TaRh$_2$Zn (I4/mmm, tetragonal) was studied in HSE06, where its minimum optical phonon frequency ω$_{min}$ at the Γ point (imaginary modes negative) equals 133.1 1/cm.
Within WC, Sn2SSe (I41/amd) (at 2 GPa) is found to have a minimum optical phonon frequency ω$_{min}$ at the Γ point (imaginary modes negative) of 49.42 1/cm.
W$_2$C$_3$ (P6$_3$/mmc, hexagonal) (using the W$_2$N$_3$ cell parameters) was studied in r2SCAN+D3(BJ), where its minimum optical phonon frequency ω$_{min}$ at the Γ point (imaginary modes negative) equals -32.05 1/cm.
SrAu$_5$ (F$\bar{4}$3m, cubic) was studied in PET-MAD-S 1.6 (machine-learned potential), where its minimum optical phonon frequency ω$_{min}$ at the Γ point (imaginary modes negative) equals 38.25 1/cm.
Within r2SCAN+D3(BJ), YHBr$_2$ (P6$_3$/mmc, hexagonal) is found to have a minimum optical phonon frequency ω$_{min}$ at the Γ point (imaginary modes negative) of 18.44 1/cm.
Within rVV10, Bi2STeCl2 (P3m1) (+2% uniaxial strain along [0001]) is found to have a minimum optical phonon frequency ω$_{min}$ at the Γ point (imaginary modes negative) of 20.10 1/cm.
Within PBEsol, TiGe (P4/mmm, tetragonal) is found to have a minimum optical phonon frequency ω$_{min}$ at the Γ point (imaginary modes negative) of 153.1 1/cm.
Within LDA+U, Cu$_2$TeF$_6$ (P$\bar{3}$1m, trigonal) is found to have a minimum optical phonon frequency ω$_{min}$ at the Γ point (imaginary modes negative) of 72.88 1/cm.
GaAlSSe$_2$ (Cc, monoclinic) (-4.5% biaxial strain in (001), no Poisson relaxation) was studied in PET-MAD-S 1.6 (machine-learned potential), where its minimum optical phonon frequency ω$_{min}$ at the Γ point (imaginary modes negative) equals 65.16 1/cm.
MgHg$_3$ZnTe$_5$ (R3m, rhombohedral) (at p = 1.5 GPa) was studied in PBEsol, where its minimum optical phonon frequency ω$_{min}$ at the Γ point (imaginary modes negative) equals 15.35 1/cm.
Within PBEsol, K$_2$CdSnS$_4$ (C2, monoclinic) is found to have a minimum optical phonon frequency ω$_{min}$ at the Γ point (imaginary modes negative) of 57.10 1/cm, an average ε$_∞$ of 4.703 and a mean long-wavelength refractive index of 2.169.
Within r2SCAN, ZnSnAsSb (Cc, monoclinic) is found to have a minimum optical phonon frequency ω$_{min}$ at the Γ point (imaginary modes negative) of 56.14 1/cm.